DFT results

film of cubic LaH$_{2}$(110) on monoclinic Nb$_{2}$O$_{5}$(100); r2SCAN+rVV10 with HSE06 band edges (remark: this method failed a lab check: a barrier's change between two metals on one substrate); n-type Schottky barrier: 0.255 eV; p-type Schottky barrier: 3.85 eV
film of cubic Al(110) on hexagonal BeO(10$\bar{1}$0); r2SCAN+rVV10 with HSE06 band edges (remark: this method failed a lab check: a barrier's change between two metals on one substrate); n-type Schottky barrier: 4.36 eV; p-type Schottky barrier: 5.24 eV
film of cubic LaTe(100) on cubic NaF(100), fit 2; r2SCAN+rVV10 with HSE06 band edges (remark: this method failed a lab check: a barrier's change between two metals on one substrate); n-type Schottky barrier: 1.46 eV; p-type Schottky barrier: 7.37 eV
Nb in contact with InP(110); r2SCAN with HSE06 band edges (remark: this method failed a lab check: a barrier's change between two contacts on one III–V crystal; this method failed a lab check: a barrier's change between two nitrides or other such compounds on Si or Ge); n-type Schottky barrier: 0.436 eV; p-type Schottky barrier: 0.900 eV
ML SnO supported on NbN(100); r2SCAN+rVV10 with HSE06 band edges (remark: the sheet didn't stay whole; this method failed a lab check: a barrier's change between two contacts, against spectra); n-type Schottky barrier: 1.42 eV; p-type Schottky barrier: 2.57 eV
film of cubic Au(111) on cubic AlSb(111)B; r2SCAN+rVV10 with HSE06 band edges (remark: this method failed a lab check: a barrier's change between two metals on one substrate); n-type Schottky barrier: 1.16 eV; p-type Schottky barrier: 0.390 eV; vs measured: Au on AlSb: Schottky barrier for electrons 1.08 eV (n-type), Schottky barrier for holes 0.56 eV (p-type)
film of tetragonal IrO$_{2}$(100) on orthorhombic CaZrO$_{3}$(100); r2SCAN+rVV10 with HSE06 band edges (remark: this method failed a lab check: a barrier's change between two metals on one substrate); n-type Schottky barrier: 2.28 eV; p-type Schottky barrier: 3.35 eV
film of cubic Pt(111) on rhombohedral GaF$_{3}$(0001); r2SCAN+rVV10 with HSE06 band edges (remark: this method failed a lab check: a barrier's change between two metals on one substrate); n-type Schottky barrier: 3.02 eV; p-type Schottky barrier: 4.74 eV
ML phosphorene supported on Ru(0001); r2SCAN+rVV10 with HSE06 band edges (remark: the sheet didn't stay whole; this method failed a lab check: a barrier's change between two contacts, against spectra); n-type Schottky barrier: 0.574 eV; p-type Schottky barrier: 0.943 eV
film of cubic TiW(100) [bcc (100)] on cubic BAs(100), fit 2; r2SCAN+rVV10 with HSE06 band edges (remark: this method failed a lab check: a barrier's change between two metals on one substrate); n-type Schottky barrier: 1.23 eV; p-type Schottky barrier: 0.520 eV
PtGe in contact with Ge(110); r2SCAN with HSE06 band edges; n-type Schottky barrier: 0.682 eV; p-type Schottky barrier: -0.0293 eV
film of cubic Au(110) on tetragonal PbTiO$_{3}$(100); r2SCAN+rVV10 with HSE06 band edges (remark: this method failed a lab check: a barrier's change between two metals on one substrate); n-type Schottky barrier: 1.23 eV; p-type Schottky barrier: 1.63 eV
film of tetragonal MnPt(001) on cubic MgO(100); r2SCAN+rVV10 with HSE06 band edges (remark: this method failed a lab check: a barrier's change between two metals on one substrate); n-type Schottky barrier: 1.51 eV; p-type Schottky barrier: 5.19 eV
Ir(001) on LiF(001) (rock salt structure); r2SCAN+rVV10 with HSE06 band edges; n-type Schottky barrier: 7.48 eV
P-6m2 WN(0001) on F-43m AlSb(110); r2SCAN+rVV10 with HSE06 band edges (remark: this method failed a lab check: a barrier's change between two metals on one substrate); n-type Schottky barrier: 0.582 eV; p-type Schottky barrier: 0.972 eV
Al on AlSb(110); r2SCAN with HSE06 band edges (remark: this method failed a lab check: a barrier's change between two contacts on one III–V crystal; this method failed a lab check: a barrier's change between two nitrides or other such compounds on Si or Ge); n-type Schottky barrier: 0.896 eV; p-type Schottky barrier: 0.675 eV
P63/mcm Sc5Si3(0001) on P63mc AlN(10-10); r2SCAN+rVV10 with HSE06 band edges (remark: this method failed a lab check: a barrier's change between two metals on one substrate); n-type Schottky barrier: 2.15 eV; p-type Schottky barrier: 3.49 eV
Re(0001)/zircon-type HfSiO$_{4}$(100); r2SCAN+rVV10 with HSE06 band edges; n-type Schottky barrier: 2.81 eV
film of rhombohedral Bi$_{3}$Se$_{4}$(0001) on rhombohedral Al$_{2}$O$_{3}$(0001); r2SCAN+rVV10 with HSE06 band edges (remark: this method failed a lab check: a barrier's change between two metals on one substrate); n-type Schottky barrier: 6.26 eV; p-type Schottky barrier: 1.93 eV
P-3m1 PtSe2(0001) on P63mc ZnS(10-10) [4H polytype], fit 3; r2SCAN+rVV10 with HSE06 band edges (remark: this method failed a lab check: a barrier's change between two metals on one substrate); n-type Schottky barrier: 2.12 eV; p-type Schottky barrier: 1.32 eV
P6/mmm HfB2(0001) on P63mc AlN(0001)B, fit 2; r2SCAN+rVV10 with HSE06 band edges (remark: this method failed a lab check: a barrier's change between two metals on one substrate); n-type Schottky barrier: 1.06 eV; p-type Schottky barrier: 4.58 eV
film of tetragonal Sr$_{2}$Nb$_{5}$O$_{9}$(001) on cubic NaBr(100); r2SCAN+rVV10 with HSE06 band edges (remark: this method failed a lab check: a barrier's change between two metals on one substrate); n-type Schottky barrier: 2.49 eV; p-type Schottky barrier: 2.85 eV
film of cubic Au(110) on cubic ZrO$_{2}$(110); r2SCAN+rVV10 with HSE06 band edges (remark: this method failed a lab check: a barrier's change between two metals on one substrate); n-type Schottky barrier: 2.12 eV; p-type Schottky barrier: 2.87 eV; vs measured: Au on ZrO2: Schottky barrier for electrons 3.5 eV (ALD film on (100) Si, internal photoemission)
P-6m2 WC(11-20) on Fd-3m C(111), fit 2; r2SCAN+rVV10 with HSE06 band edges (remark: this method failed a lab check: a barrier's change between two metals on one substrate); n-type Schottky barrier: 4.08 eV; p-type Schottky barrier: 1.22 eV
film of cubic BaMoO$_{3}$(100) on cubic RbF(100); r2SCAN+rVV10 with HSE06 band edges (remark: this method failed a lab check: a barrier's change between two metals on one substrate); n-type Schottky barrier: 1.12 eV; p-type Schottky barrier: 6.63 eV
I4/mmm In(101) on P-3m1 SnS2(0001); r2SCAN+rVV10 with HSE06 band edges (remark: this method failed a lab check: a barrier's change between two metals on one substrate); n-type Schottky barrier: 0.240 eV; p-type Schottky barrier: 2.04 eV
film of cubic NiSi$_{2}$(110) on cubic C(100), fit 3; r2SCAN+rVV10 with HSE06 band edges (remark: this method failed a lab check: a barrier's change between two metals on one substrate); n-type Schottky barrier: 4.47 eV; p-type Schottky barrier: 0.836 eV
film of rhombohedral Ni$_{3}$S$_{2}$(01$\bar{1}$2) on cubic CdO(100); r2SCAN+rVV10 with HSE06 band edges (remark: this method failed a lab check: a barrier's change between two metals on one substrate); n-type Schottky barrier: -0.990 eV; p-type Schottky barrier: 1.87 eV
P63/mmc Mg(10-10) on P63mc AlN(10-10), fit 3; r2SCAN+rVV10 with HSE06 band edges (remark: this method failed a lab check: a barrier's change between two metals on one substrate); n-type Schottky barrier: 2.78 eV; p-type Schottky barrier: 2.87 eV; vs measured: Mg on AlN: Schottky barrier for electrons 1.64 eV (film, counter-electrode)
P6/mmm HfB2(10-11) on Fm-3m MgO(100); r2SCAN+rVV10 with HSE06 band edges (remark: this method failed a lab check: a barrier's change between two metals on one substrate); n-type Schottky barrier: 2.94 eV; p-type Schottky barrier: 3.75 eV
4H-SiC with an Al$_{0.5}$Si$_{0.5}$O$_{1.07}$N$_{0.46}$ overlayer; r2SCAN with hybrid band edges (remark: a learned potential made the glass; this method failed a lab check: barrier for electrons); conduction band offset (insulator minus the semiconductor): 1.51 eV
VN in contact with InGaAs$_{2}$(110); r2SCAN with HSE06 band edges (remark: this method failed a lab check: a barrier's change between two contacts on one III–V crystal; this method failed a lab check: a barrier's change between two nitrides or other such compounds on Si or Ge); n-type Schottky barrier: -0.0216 eV; p-type Schottky barrier: 0.541 eV